We ran GGA-PBEsol on Cu₂MnHfS₄ (I4̄2m) (+1% equibiaxial strain in (010)) and found that its net spin moment is 0.00 μ_B/atom.
We ran MACE-MPA-0 (machine-learned potential) on Fe2NiPdTe8 (C2/m) and found that its formation energy from the elements is -0.21 eV atom⁻¹.
When BaRhO₆I (P312) is calculated with GGA-PBEsol (remark: doubtful: two programs disagree under PBEsol), the hole effective mass (harmonic mean over directions) is 2.342 m_0.
We ran GGA-PBEsol on Sc₃IrRhPb (I4/mmm) (I4/mmm-type order, 100% pairs of dissimilar atoms) and found that its atomic volume is 18.8 A^3/atom.
We ran GGA-PBEsol on In₂ScB₂N₅ (R3m) (remark: doubtful) and found that its hole effective mass (harmonic mean over directions) is 0.540 m_0.
We ran GGA-PBEsol on Al2SbP (I-42d) (at 2 GPa) and found that its lowest photon energy hν with α ≥ 10 μm⁻¹ is 2.259 eV, its optical reflectivity at a wavelength of 589 nm is 35.25 %, its refractive index at a wavelength of 589 nm is 3.890, its k (589 nm) is 0.347, its refractive index at a wavelength of 193 nm is 1.025 and its k (193 nm) is 2.557.
We ran HSE06 on PtHgF₆ (R3̄) (uniaxial strain ε = +1.6% along [0001]) and found that its computed minimum direct band gap is 3.670 eV, its E(ε) − E(0) is 0.509 meV atom⁻¹ and its uniaxial stress (tension positive) is 0.420 GPa.
When AgZn2AlTe4 (I-42m) is calculated with r²SCAN, the hole effective mass (harmonic mean over directions) is 0.294 m_0, the Hill shear modulus is 21.23 GPa, the VRH Young's modulus is 55.62 GPa, the C11 is 67.07 GPa and the C12 is 38.66 GPa.
We ran mTASK on La₂SbSe (Fd3̄m) and found that its density of electronic states g(E) within roughly 0.4 eV on either side of the Fermi level is 0.351 states/eV per atom.
When Li₅SbO₅ (C2/m) is calculated with HSE06, the computed minimum direct band gap is 5.322 eV and the hole effective mass (harmonic mean over directions) is 1.242 m_0.
When In₄BiS₃ (I4/mmm) (3 GPa) is calculated with GGA-PBEsol, the atomic volume is 22.9 A^3/atom.
When FrK2AgAu2P2 (C2/m) is calculated with PET-MAD-S 1.6+D3(BJ) (machine-learned potential) (remark: without LO-TO splitting), the highest-frequency Γ mode without LO–TO splitting is 315 cm⁻¹.
We ran GGA-PBEsol on Ca₂CdPBi (Cmc2₁) (uniaxial strain ∥ [100]: -2.25%, transverse dimensions constant) and found that its computed band gap is 0.00 eV.
We ran r²SCAN on PdPtB (P2/m) (+0.75% equibiaxial strain in (001)) and found that its atomic volume is 13.0 A^3/atom.
We ran HSE03 on Co₃Pd₂Fe₃ (P3m1) and found that its computed band gap is 0.00 eV.
We ran r²SCAN on Pb₃SnSeSTe₂ (Pm) (Pm-type order, 20% pairs of dissimilar atoms) and found that its atomic volume is 31.1 A^3/atom.